Simulation summary

[GGA-PBEsol] m-LaNbO4, +1.2% (001) biaxial strain: energy difference ΔE with respect to the unstrained lattice = 1.603 meV atom⁻¹, average in-plane normal stress (+ tensile, − compressive) = 1.463 GPa
[B1WC] ordered HgGe0.5Si0.5As2 (I-4, tetragonal), +1% [001] uniaxial strain: energy difference ΔE with respect to the unstrained lattice = 0.371 meV atom⁻¹, applied uniaxial stress (σ > 0 for tension) = 0.554 GPa
[PET-OMat-S (machine-learned potential)] ordered RbKSe0.5S0.5 (Pmn2_1, orthorhombic), -0.5% (010) biaxial strain: energy difference ΔE with respect to the unstrained lattice = 0.178 meV atom⁻¹, average in-plane normal stress (+ tensile, − compressive) = -0.169 GPa
[EAM (force field)] WCo3Al2 (P4/mmm, tetragonal), -1.5% (001) biaxial strain (remark: doubtful: it relaxed to a cell whose proportions differ from the given one's by over 8%): energy difference ΔE with respect to the unstrained lattice = 0.924 meV atom⁻¹, average in-plane normal stress (+ tensile, − compressive) = -0.731 GPa
[SCAN+rVV10] Zr3S2Se4 (P-3m1, trigonal), +1% (0001) biaxial strain: energy difference ΔE with respect to the unstrained lattice = 2.120 meV atom⁻¹, average in-plane normal stress (+ tensile, − compressive) = 1.420 GPa
[rev-vdW-DF2] Pb4SnS3Se2 (Imm2, orthorhombic), (100) biaxial strain, ε∥ = -3%, ε⊥ = 0: energy difference ΔE with respect to the unstrained lattice = 20.38 meV atom⁻¹, average in-plane normal stress (+ tensile, − compressive) = -4.116 GPa
[PET-OMat-S (machine-learned potential)] ZnSnF6 (R-3, rhombohedral), -1.5% (0001) biaxial strain: energy difference ΔE with respect to the unstrained lattice = 0.548 meV atom⁻¹, average in-plane normal stress (+ tensile, − compressive) = -0.407 GPa
[DFT-LDA] Mg2Si (Fm-3m, cubic), +1% (001) biaxial strain: energy difference ΔE with respect to the unstrained lattice = 1.699 meV atom⁻¹, average in-plane normal stress (+ tensile, − compressive) = 1.344 GPa
[GGA-PBEsol] ordered CdS0.8Se0.2 (Cm, monoclinic), +3% [010] uniaxial strain: energy difference ΔE with respect to the unstrained lattice = 3.382 meV atom⁻¹, applied uniaxial stress (σ > 0 for tension) = 1.432 GPa
[PET-OMAD-S (machine-learned potential)] α-Li2O, under uniaxial strain of +2.4% in the [110] direction, other dimensions fixed: energy difference ΔE with respect to the unstrained lattice = 2.271 meV atom⁻¹, applied uniaxial stress (σ > 0 for tension) = 3.723 GPa
[GGA-PBEsol] ordered ZnS0.6Se0.2Te0.2 (R3m, rhombohedral), +1.5% (10-10) biaxial strain: energy difference ΔE with respect to the unstrained lattice = 3.618 meV atom⁻¹, average in-plane normal stress (+ tensile, − compressive) = 1.763 GPa
[DFT-LDA] B2NP (Pmc2_1, orthorhombic), +1.2% (001) biaxial strain: energy difference ΔE with respect to the unstrained lattice = 4.693 meV atom⁻¹, average in-plane normal stress (+ tensile, − compressive) = 7.449 GPa